Computed values

AgO8P2Sb (P-3, trigonal), n-type conduction / HSE06 with spin–orbit coupling / Seebeck coefficient at 600 K and a carrier concentration of 1e+18 cm⁻³ -508 uV/K / Seebeck coefficient at 600 K and a carrier concentration of 1e+19 cm⁻³ -312 uV/K / Seebeck coefficient at 600 K and a carrier concentration of 1e+20 cm⁻³ -135 uV/K
palladium selenate (C2/c, monoclinic), mobile holes (h⁺) / r²SCAN with spin–orbit coupling (remark: The undoped crystal's own electrons and holes change the coefficient by 10 μV/K or more up to 10¹⁸ per cm³ at 900 K, and the second set's often at heavier doping and lower temperature too. Those values hang on the gap, and on giving electrons and holes the same relaxation time. r2SCAN usually makes a gap too narrow. HSE06 gives these bands a gap of 3.26 eV; The holes are so heavy that they may hop rather than move in bands, which the calculation assumes) / Seebeck coefficient at 600 K and a carrier concentration of 1e+18 cm⁻³ 814 uV/K / Seebeck coefficient at 600 K and a carrier concentration of 1e+19 cm⁻³ 616 uV/K / Seebeck coefficient at 600 K and a carrier concentration of 1e+20 cm⁻³ 417 uV/K / Seebeck coefficient at 600 K and a carrier concentration of 1e+21 cm⁻³ 218 uV/K
CaSO4 (P6422), electrons / HSE06 with spin–orbit coupling / Seebeck coefficient at 600 K and a carrier concentration of 1e+18 cm⁻³ -524 uV/K / Seebeck coefficient at 600 K and a carrier concentration of 1e+19 cm⁻³ -328 uV/K / Seebeck coefficient at 600 K and a carrier concentration of 1e+20 cm⁻³ -147 uV/K
O8Sn3Zn2 (C2/m, monoclinic), n-type conduction / r²SCAN with spin–orbit coupling / Seebeck coefficient at 600 K and a carrier concentration of 1e+18 cm⁻³ -404 uV/K / Seebeck coefficient at 600 K and a carrier concentration of 1e+19 cm⁻³ -214 uV/K / Seebeck coefficient at 600 K and a carrier concentration of 1e+20 cm⁻³ -71 uV/K
Cu2LaO2S2Y (P4mm, tetragonal), mobile holes (h⁺) / r²SCAN with spin–orbit coupling / Seebeck coefficient at 600 K and a carrier concentration of 1e+18 cm⁻³ 704 uV/K / Seebeck coefficient at 600 K and a carrier concentration of 1e+19 cm⁻³ 506 uV/K / Seebeck coefficient at 600 K and a carrier concentration of 1e+20 cm⁻³ 310 uV/K / Seebeck coefficient at 600 K and a carrier concentration of 1e+21 cm⁻³ 131 uV/K
BaF6Te (Fdd2, orthorhombic), n-type conduction / r²SCAN with spin–orbit coupling (remark: The electrons are so heavy that they may hop rather than move in bands, which the calculation assumes) / Seebeck coefficient at 600 K and a carrier concentration of 1e+18 cm⁻³ -720 uV/K / Seebeck coefficient at 600 K and a carrier concentration of 1e+19 cm⁻³ -522 uV/K / Seebeck coefficient at 600 K and a carrier concentration of 1e+20 cm⁻³ -324 uV/K / Seebeck coefficient at 600 K and a carrier concentration of 1e+21 cm⁻³ -126 uV/K
chalcopyrite CuAlSe2 (I-42d), electrons / HSE06 with spin–orbit coupling / Seebeck coefficient at 600 K and a carrier concentration of 1e+18 cm⁻³ -352 uV/K / Seebeck coefficient at 600 K and a carrier concentration of 1e+19 cm⁻³ -169 uV/K / Seebeck coefficient at 600 K and a carrier concentration of 1e+20 cm⁻³ -56 uV/K
Cu2P7 (C2/m, monoclinic), mobile holes (h⁺) / r²SCAN with spin–orbit coupling (remark: The undoped crystal's own electrons and holes change the coefficient by 10 μV/K or more up to 10¹⁸ per cm³ at 900 K, and the second set's often at heavier doping and lower temperature too. Those values hang on the gap, and on giving electrons and holes the same relaxation time. r2SCAN usually makes a gap too narrow. HSE06 gives these bands a gap of 1.29 eV) / Seebeck coefficient at 600 K and a carrier concentration of 1e+18 cm⁻³ 527 uV/K / Seebeck coefficient at 600 K and a carrier concentration of 1e+19 cm⁻³ 332 uV/K / Seebeck coefficient at 600 K and a carrier concentration of 1e+20 cm⁻³ 162 uV/K / Seebeck coefficient at 600 K and a carrier concentration of 1e+21 cm⁻³ 70 uV/K
aragonite-type lanthanum borate, mobile holes (h⁺) / r²SCAN with spin–orbit coupling / Seebeck coefficient at 600 K and a carrier concentration of 1e+18 cm⁻³ 771 uV/K / Seebeck coefficient at 600 K and a carrier concentration of 1e+19 cm⁻³ 573 uV/K / Seebeck coefficient at 600 K and a carrier concentration of 1e+20 cm⁻³ 374 uV/K / Seebeck coefficient at 600 K and a carrier concentration of 1e+21 cm⁻³ 175 uV/K
Ba2GaGeN (P21/m), electrons / HSE06 with spin–orbit coupling / Seebeck coefficient at 600 K and a carrier concentration of 1e+18 cm⁻³ 29 uV/K / Seebeck coefficient at 600 K and a carrier concentration of 1e+19 cm⁻³ -319 uV/K / Seebeck coefficient at 600 K and a carrier concentration of 1e+20 cm⁻³ -185 uV/K / Seebeck coefficient at 600 K and a carrier concentration of 1e+21 cm⁻³ -54 uV/K
tetragonal TlSe (I4/mcm), holes / r²SCAN with spin–orbit coupling (remark: The undoped crystal's own electrons and holes change the coefficient by 10 μV/K or more up to 10¹⁸ per cm³ at 300 K, up to 10¹⁹ at 600 K and up to 10²⁰ at 900 K, and the second set's often at heavier doping and lower temperature too. Those values, of which some even have their sign reversed, hang on the gap, and on giving electrons and holes the same relaxation time. r2SCAN usually makes a gap too narrow. HSE06 gives these bands a gap of 0.44 eV) / Seebeck coefficient at 600 K and a carrier concentration of 1e+18 cm⁻³ -99 uV/K / Seebeck coefficient at 600 K and a carrier concentration of 1e+19 cm⁻³ 33 uV/K / Seebeck coefficient at 600 K and a carrier concentration of 1e+20 cm⁻³ 116 uV/K
AuInS (P2_1/c, monoclinic), mobile holes (h⁺) / HSE06 with spin–orbit coupling / Seebeck coefficient at 600 K and a carrier concentration of 1e+18 cm⁻³ 633 uV/K / Seebeck coefficient at 600 K and a carrier concentration of 1e+19 cm⁻³ 436 uV/K / Seebeck coefficient at 600 K and a carrier concentration of 1e+20 cm⁻³ 250 uV/K / Seebeck coefficient at 600 K and a carrier concentration of 1e+21 cm⁻³ 100 uV/K
zircon-type lutetium orthovanadate, n-type conduction / r²SCAN with spin–orbit coupling / Seebeck coefficient at 600 K and a carrier concentration of 1e+18 cm⁻³ -609 uV/K / Seebeck coefficient at 600 K and a carrier concentration of 1e+19 cm⁻³ -412 uV/K / Seebeck coefficient at 600 K and a carrier concentration of 1e+20 cm⁻³ -221 uV/K / Seebeck coefficient at 600 K and a carrier concentration of 1e+21 cm⁻³ -74 uV/K
Bi2Cu2O2SSe (P4mm, tetragonal), n-type conduction / HSE06 with spin–orbit coupling / Seebeck coefficient at 600 K and a carrier concentration of 1e+18 cm⁻³ -468 uV/K / Seebeck coefficient at 600 K and a carrier concentration of 1e+19 cm⁻³ -280 uV/K / Seebeck coefficient at 600 K and a carrier concentration of 1e+20 cm⁻³ -134 uV/K
As4HgMgSn2 (I-4, tetragonal), n-type conduction / r²SCAN with spin–orbit coupling (remark: The undoped crystal's own electrons and holes change the coefficient by 10 μV/K or more up to 10¹⁸ per cm³ at 600 K and up to 10¹⁸ at 900 K, and the second set's often at heavier doping and lower temperature too. Those values hang on the gap, and on giving electrons and holes the same relaxation time. r2SCAN usually makes a gap too narrow. HSE06 gives these bands a gap of 0.41 eV) / Seebeck coefficient at 600 K and a carrier concentration of 1e+18 cm⁻³ -111 uV/K / Seebeck coefficient at 600 K and a carrier concentration of 1e+19 cm⁻³ -72 uV/K
O3SnZr (R-3, rhombohedral), n-type conduction / HSE06 with spin–orbit coupling / Seebeck coefficient at 600 K and a carrier concentration of 1e+18 cm⁻³ -768 uV/K / Seebeck coefficient at 600 K and a carrier concentration of 1e+19 cm⁻³ -570 uV/K / Seebeck coefficient at 600 K and a carrier concentration of 1e+20 cm⁻³ -371 uV/K / Seebeck coefficient at 600 K and a carrier concentration of 1e+21 cm⁻³ -172 uV/K
BaO10Si3Y2 (P2_1/m, monoclinic), n-type conduction / HSE06 with spin–orbit coupling / Seebeck coefficient at 600 K and a carrier concentration of 1e+18 cm⁻³ -485 uV/K / Seebeck coefficient at 600 K and a carrier concentration of 1e+19 cm⁻³ -290 uV/K / Seebeck coefficient at 600 K and a carrier concentration of 1e+20 cm⁻³ -120 uV/K
Cl2HgO2Pb2 (C2/m, monoclinic), n-type conduction / r²SCAN with spin–orbit coupling / Seebeck coefficient at 600 K and a carrier concentration of 1e+18 cm⁻³ -608 uV/K / Seebeck coefficient at 600 K and a carrier concentration of 1e+19 cm⁻³ -412 uV/K / Seebeck coefficient at 600 K and a carrier concentration of 1e+20 cm⁻³ -227 uV/K / Seebeck coefficient at 600 K and a carrier concentration of 1e+21 cm⁻³ -86 uV/K
ordered Mg0.2Cd0.8Te (R3m, rhombohedral), n-type conduction / r²SCAN with spin–orbit coupling / Seebeck coefficient at 600 K and a carrier concentration of 1e+18 cm⁻³ -309 uV/K / Seebeck coefficient at 600 K and a carrier concentration of 1e+19 cm⁻³ -136 uV/K / Seebeck coefficient at 600 K and a carrier concentration of 1e+20 cm⁻³ -36 uV/K
silver nitrite (Imm2, orthorhombic), n-type conduction / r²SCAN with spin–orbit coupling (remark: The undoped crystal's own electrons and holes change the coefficient by 10 μV/K or more up to 10¹⁸ per cm³ at 900 K, and the second set's often at heavier doping and lower temperature too. Those values hang on the gap, and on giving electrons and holes the same relaxation time. r2SCAN usually makes a gap too narrow. HSE06 gives these bands a gap of 2.65 eV) / Seebeck coefficient at 600 K and a carrier concentration of 1e+18 cm⁻³ -745 uV/K / Seebeck coefficient at 600 K and a carrier concentration of 1e+19 cm⁻³ -547 uV/K / Seebeck coefficient at 600 K and a carrier concentration of 1e+20 cm⁻³ -350 uV/K / Seebeck coefficient at 600 K and a carrier concentration of 1e+21 cm⁻³ -160 uV/K
Na2P2S6 (P21/m), electrons / r²SCAN with spin–orbit coupling / Seebeck coefficient at 600 K and a carrier concentration of 1e+18 cm⁻³ -715 uV/K / Seebeck coefficient at 600 K and a carrier concentration of 1e+19 cm⁻³ -516 uV/K / Seebeck coefficient at 600 K and a carrier concentration of 1e+20 cm⁻³ -318 uV/K / Seebeck coefficient at 600 K and a carrier concentration of 1e+21 cm⁻³ -125 uV/K
silver bismuth sulfide (R-3m, rhombohedral), mobile holes (h⁺) / r²SCAN with spin–orbit coupling (remark: The undoped crystal's own electrons and holes change the coefficient by 10 μV/K or more up to 10¹⁹ per cm³ at 600 K and up to 10²⁰ at 900 K, and the second set's often at heavier doping and lower temperature too. Those values hang on the gap, and on giving electrons and holes the same relaxation time. r2SCAN usually makes a gap too narrow. HSE06 gives these bands a gap of 0.67 eV) / Seebeck coefficient at 600 K and a carrier concentration of 1e+18 cm⁻³ 222 uV/K / Seebeck coefficient at 600 K and a carrier concentration of 1e+19 cm⁻³ 454 uV/K / Seebeck coefficient at 600 K and a carrier concentration of 1e+20 cm⁻³ 299 uV/K / Seebeck coefficient at 600 K and a carrier concentration of 1e+21 cm⁻³ 128 uV/K
O7Pt2Sc2 (Fd-3m, cubic), n-type conduction / HSE06 with spin–orbit coupling / Seebeck coefficient at 600 K and a carrier concentration of 1e+18 cm⁻³ -642 uV/K / Seebeck coefficient at 600 K and a carrier concentration of 1e+19 cm⁻³ -444 uV/K / Seebeck coefficient at 600 K and a carrier concentration of 1e+20 cm⁻³ -250 uV/K / Seebeck coefficient at 600 K and a carrier concentration of 1e+21 cm⁻³ -87 uV/K
BaCuN (C2/c), holes / r²SCAN with spin–orbit coupling (remark: The undoped crystal's own electrons and holes change the coefficient by 10 μV/K or more up to 10²⁰ per cm³ at 300 K, up to 10²⁰ at 600 K and up to 10²¹ at 900 K, and the second set's often at heavier doping and lower temperature too. Those values, of which some even have their sign reversed, hang on the gap, and on giving electrons and holes the same relaxation time. r2SCAN can close a real gap. HSE06 gives these bands a gap of 0.55 eV) / Seebeck coefficient at 600 K and a carrier concentration of 1e+18 cm⁻³ -62 uV/K / Seebeck coefficient at 600 K and a carrier concentration of 1e+19 cm⁻³ -56 uV/K / Seebeck coefficient at 600 K and a carrier concentration of 1e+20 cm⁻³ 22 uV/K / Seebeck coefficient at 600 K and a carrier concentration of 1e+21 cm⁻³ 92 uV/K
Ag2CdS3SeSi (Cm, monoclinic), mobile holes (h⁺) / HSE06 with spin–orbit coupling / Seebeck coefficient at 600 K and a carrier concentration of 1e+18 cm⁻³ 668 uV/K / Seebeck coefficient at 600 K and a carrier concentration of 1e+19 cm⁻³ 469 uV/K / Seebeck coefficient at 600 K and a carrier concentration of 1e+20 cm⁻³ 273 uV/K / Seebeck coefficient at 600 K and a carrier concentration of 1e+21 cm⁻³ 104 uV/K
YPtAs (P63/mmc), holes / r²SCAN with spin–orbit coupling (remark: The undoped crystal's own electrons and holes change the coefficient by 10 μV/K or more up to 10²¹ per cm³ at 300 K, up to 10²¹ at 600 K and up to 10²¹ at 900 K, and the second set's often at heavier doping and lower temperature too. Those values, of which some even have their sign reversed, hang on the overlap, and on giving electrons and holes the same relaxation time. r2SCAN can close a real gap) / Seebeck coefficient at 600 K and a carrier concentration of 1e+18 cm⁻³ -13 uV/K / Seebeck coefficient at 600 K and a carrier concentration of 1e+19 cm⁻³ -13 uV/K / Seebeck coefficient at 600 K and a carrier concentration of 1e+20 cm⁻³ -14 uV/K / Seebeck coefficient at 600 K and a carrier concentration of 1e+21 cm⁻³ -15 uV/K
MgSnTe2 (R-3m, rhombohedral), mobile holes (h⁺) / r²SCAN with spin–orbit coupling (remark: The undoped crystal's own electrons and holes change the coefficient by 10 μV/K or more up to 10¹⁹ per cm³ at 300 K, up to 10²⁰ at 600 K and up to 10²⁰ at 900 K, and the second set's often at heavier doping and lower temperature too. Those values, of which some even have their sign reversed, hang on the overlap, and on giving electrons and holes the same relaxation time. r2SCAN can close a real gap. HSE06 gives these bands no gap) / Seebeck coefficient at 600 K and a carrier concentration of 1e+18 cm⁻³ -92 uV/K / Seebeck coefficient at 600 K and a carrier concentration of 1e+19 cm⁻³ -78 uV/K / Seebeck coefficient at 600 K and a carrier concentration of 1e+20 cm⁻³ 51 uV/K
CuInMg2Se4 (Cm, monoclinic), n-type conduction / HSE06 with spin–orbit coupling / Seebeck coefficient at 600 K and a carrier concentration of 1e+18 cm⁻³ -346 uV/K / Seebeck coefficient at 600 K and a carrier concentration of 1e+19 cm⁻³ -166 uV/K / Seebeck coefficient at 600 K and a carrier concentration of 1e+20 cm⁻³ -55 uV/K
Bi2ClLuO4 (P4/mmm, tetragonal), mobile holes (h⁺) / r²SCAN with spin–orbit coupling / Seebeck coefficient at 600 K and a carrier concentration of 1e+18 cm⁻³ 667 uV/K / Seebeck coefficient at 600 K and a carrier concentration of 1e+19 cm⁻³ 470 uV/K / Seebeck coefficient at 600 K and a carrier concentration of 1e+20 cm⁻³ 279 uV/K / Seebeck coefficient at 600 K and a carrier concentration of 1e+21 cm⁻³ 140 uV/K
Al3CuP2Se2 (P-4m2, tetragonal), mobile holes (h⁺) / r²SCAN with spin–orbit coupling (remark: The undoped crystal's own electrons and holes change the coefficient by 10 μV/K or more up to 10¹⁸ per cm³ at 900 K, and the second set's often at heavier doping and lower temperature too. Those values hang on the gap, and on giving electrons and holes the same relaxation time. r2SCAN usually makes a gap too narrow. HSE06 gives these bands a gap of 1.87 eV) / Seebeck coefficient at 600 K and a carrier concentration of 1e+18 cm⁻³ 752 uV/K / Seebeck coefficient at 600 K and a carrier concentration of 1e+19 cm⁻³ 554 uV/K / Seebeck coefficient at 600 K and a carrier concentration of 1e+20 cm⁻³ 357 uV/K / Seebeck coefficient at 600 K and a carrier concentration of 1e+21 cm⁻³ 165 uV/K
B6As (R-3m), holes / HSE06 with spin–orbit coupling / Seebeck coefficient at 600 K and a carrier concentration of 1e+18 cm⁻³ 572 uV/K / Seebeck coefficient at 600 K and a carrier concentration of 1e+19 cm⁻³ 379 uV/K / Seebeck coefficient at 600 K and a carrier concentration of 1e+20 cm⁻³ 227 uV/K / Seebeck coefficient at 600 K and a carrier concentration of 1e+21 cm⁻³ 165 uV/K
silver indium selenide (Pna2_1, orthorhombic), n-type conduction / HSE06 with spin–orbit coupling / Seebeck coefficient at 600 K and a carrier concentration of 1e+18 cm⁻³ -299 uV/K / Seebeck coefficient at 600 K and a carrier concentration of 1e+19 cm⁻³ -128 uV/K